At the HSE12s level, La2CoPtGe4 in Amm2 shows an electronic density of states near the Fermi level (within about 0.2 eV) of 0.364 states/eV per atom.
According to SOGGA, a (0 0 1)-oriented surface of CoRh4 in C2/m (16.8 Å thick film) has a net magnetic moment μ of 0.46 μB per atom.
At the r²SCAN level, V2W7 in P-3m1 shows a length of lattice vector a of 4.421 Å and a cell parameter along the c axis of 8.132 Å.
At the GGA-PBEsol level, PdNiLa4N4 in Cmmm shows an electronic density of states near the Fermi level (within about 0.4 eV) of 0.350 states/eV per atom, a shear modulus (VRH average) of 55.70 GPa, an E_Hill of 145.0 GPa, an E_mix (ref. La2NiN2 and La2PdN2, both I4/mmm) of 10.68 meV/atom, a VRH Poisson's ratio of 0.301 and a polycrystalline longitudinal sound velocity of 5.074 km s⁻¹.
At the r2SCAN+SOC level, a (0 1 0)-oriented surface of InAuPd4 in C2/m (7.8 Å thick film) shows a work function Φ of 4.84 eV.
At the GGA-PBEsol level, RuNaRb2F6 in Fm-3m shows an atomic volume of 15.3 Å3/atom.
At the GGA-PBEsol level, a (0 1 0)-oriented surface of zirconium monogermanide (ZrGe) in Cmcm (15.1 Å thick film) shows an electronic density of states near the Fermi level (within about 0.2 eV) of 0.553 states/eV per atom.
At the PBEsol0 level, KH3Cu2Se2O10 in C2/m (remark: doubtful) shows a calculated widest DOS gap near the Fermi level EF of 4.543 eV.
According to HSE, a (10-10)-oriented surface of NiCo5Fe6 in P-3m1 (6.9 Å thick film) has an electronic density of states near the Fermi level (within about 0.2 eV) of 0.171 states/eV per atom and a spin polarization near EF of 39.71 %.
According to PET-MAD-S 1.6 (machine-learned potential), In3PAs2 in Imm2 has a shear modulus (VRH average) of 25.67 GPa, an E_Hill of 67.17 GPa, a VRH Poisson's ratio of 0.308, a Vickers hardness HV from an empirical formula of 3.876 GPa, a polycrystalline longitudinal sound velocity of 4.185 km s⁻¹ and an isotropic aggregate VS of 2.203 km s⁻¹.
According to GGA-PBEsol, Be3CdTe4 in I-42m has an atomic volume of 24.7 Å3/atom.
At the MACE-MPA-0 (machine-learned potential) level, a neutral Se vacancy in CuIn5S4Se4 in P-42m (28-atom cell, from the pure elements) shows an energy of formation of 1.89 eV.
According to GGA-PBEsol, Ag substituting for Al (AgAl) (site 1 of 3) in aluminum tetraoxycarbide (Al4CO4) in Cmc2_1 (1-in-24 replacement) has a length of lattice vector a of 5.805 Å, a b-axis lattice constant of 8.687 Å, a cell parameter along the c axis of 9.081 Å, a ⟨dNN⟩ (dopant site, 4-fold coordination) of 2.108 Å and a relative change in volume per atom of 1.943 %.
According to GGA-PBEsol, Sn2CaSrTe4 in P2/m has an atomic volume of 32.8 Å3/atom.
According to r²SCAN, vanadium substituting for Ga in MAX-phase GaTi2C (with 25% vanadium) has an electronic density of states near the Fermi level (within about 0.4 eV) of 0.519 states/eV per atom.
At the HSE level, Sr6Se2Te3S in Cm shows a ΔHf of -2.09 eV atom⁻¹.
At the HSE level, neutral antisite Al on the Nb sublattice (AlNb) in AlMo4Nb2Ti in R-3m (32-atom host supercell, chemical potentials taken from the elemental phases) (remark: doubtful: it includes the strain energy of another functional's geometry) shows an energy of formation of -0.03 eV.
At the GAM level, Pb substituting for Mg (PbMg) in SnTiMg2 in P4/mmm (1-in-16 replacement) shows an electronic density of states near the Fermi level (within about 0.4 eV) of 0.731 states/eV per atom.
According to HISS, BaCuCrTe3 in P21/m has a maximum local spin moment of 3.546 μB.
According to SevenNet-0 (machine-learned potential), Sn4CoFe3 in Im-3m (remark: not the ground state) has an atomic volume of 15.3 Å3/atom.
According to r2SCAN+D3(BJ), TaPt3TeSe7 in Pm has a calculated bandgap energy of 0.00 eV.
At the GGA-PBEsol level, VMgGe in P4/nmm shows a ΔHf of -0.28 eV atom⁻¹.
At the r²SCAN level, a (0001)-oriented surface of Ru2Mo in P6_3/mmc (19.6 Å thick film) shows an electronic density of states near the Fermi level (within about 0.2 eV) of 0.998 states/eV per atom.
According to r2SCAN+rVV10, Cu substituting for Co (CuCo) in NiCo2Ti2Si4 in P-3m1 (with 12.5% copper) (remark: doubtful: the average over energy may be far from the value at the Fermi level itself, and can even change the other way) has an electronic density of states near the Fermi level (within about 0.4 eV) of 0.425 states/eV per atom.